{"formula": "Na3FeSc2Ir2O9", "sg": "P-6m2", "xc": "r²SCAN", "bulk modulus [GPa]": 138}